First-principles data

ordered Sn$_{0.75}$Si$_{0.25}$S$_{2}$ in P$\bar{4}$ / WC (remark: doubtful: it includes the strain energy of another functional's geometry) / formation energy per atom: -0.40 eV/atom
WRu$_{5}$Al$_{4}$ in P4/mmm / PET-OMat-S (machine-learned potential) (remark: without LO-TO splitting) / highest phonon wavenumber at q = 0 (without LO–TO splitting): 327 cm^-1
CaLaFe2C2 in Imma / WC / formation energy per atom: -0.19 eV/atom
BSH in P21/m / HSE06+D3 / calculated smallest direct gap: 4.409 eV
Sn$_{2}$CGe in R3m / r2SCAN / calculated electronic band gap: 0.00 eV
vanadium aluminum carbide (V$_{2}$AlC) in R$\bar{3}$m / r2SCAN / volume: 12.1 Å3/atom
TiPt2S3Se3 in P3m1, -1.5% biaxial strain in the (0001) plane / r2SCAN+D3(BJ) / ε$_{⊥}$ (normal to the (0001) plane): 2.043 %
Sr$_{2}$Mn$_{2}$OS$_{2}$F$_{2}$ in I4/mmm / r2SCAN / m$_{e}$*: 0.90 m0